When a niobium substitutional on zirconium in monoclinic zirconium oxide (P2_1/c, No. 14) (charge 0, spin 1/2, about C1 symmetry, nucleus: Nb with 7 O at 2.00 to 2.27 Å, part of the defect and with the most spin) is calculated with PBEsol on HSE06 geometries (remark: transition-metal guests' couplings missed their lab check; the orbital term is left out, and may be large), the anisotropic hyperfine constant b of ⁹³Nb (A∥ = a + 2b) is 94.6 MHz.